DFT results

compound	space group	case	functional	remark	result
zinc-blende GaP	F-43m	Mg on Ga's site next to Si on Ga's site, charge 0, Cs symmetry, local vibrational mode: the highest of 4 found about its light atoms, mainly a stretch of P-Si	r²SCAN	-	harmonic vibrational frequency 477 cm-1; harmonic frequency calculated in the 64-atom host supercell with one k-point 479 cm-1; harmonic wavenumber for ²⁸Si → ³⁰Si isotopic substitution at the Si atom of the defect 468 cm-1
hydroxylated α-cristobalite SiO₂(101) (single silanols, 4.9 OH/nm²)	-	band of the torsion of OH bonded to Si (one mode per cell) at the reacting site before the step Hf-O-H* + SiH(NMe2)3 → Hf-O-SiH(NMe2)2* + HNMe2 (earlier: HfCl4 binds at O-H and loses Cl as HCl, then H2O replaces the grafted group's Cl with OH, releasing HCl (three times)), 1.6 nm² cell	rev-vdW-DF2	such values missed their lab check in r2SCAN+rVV10	harmonic frequency 798 cm-1
HfO₂ (amorphous, surface OH: 6.7 nm⁻²)	-	band of the antisymmetric C-H stretch of CH3 bonded to Si (6 modes per cell) at the reacting site after the step O-H* + SiMe3(NMe2) → O-SiMe3* + HNMe2, 1.2 nm² cell	r²SCAN+rVV10	such values missed their lab check in r2SCAN+rVV10; one small patch, and a learned potential made the glass; the product may have lower forms	intensity-weighted band center in the harmonic approximation 3083 cm-1; 0→1 transition wavenumber (Morse oscillator estimate) 2955 cm-1; ν̃_harm with H replaced by ²H 2279 cm-1
InGaZnO₄ (amorphous, surface OH: 6.9 nm⁻²)	-	band of the bend of OH bonded to Ga and In (the 2nd highest in wavenumber of 4 such; one mode per cell) at the reacting site after the step O-H* + O-WF5* → (O)2WF4* + HF (earlier: WF6 binds at O-H and loses F as HF), 1.2 nm² cell	GGA-PBEsol	such values missed their lab check in r2SCAN+rVV10; one small patch, and a learned potential made the glass; the product may have lower forms	harmonic frequency 1035 cm-1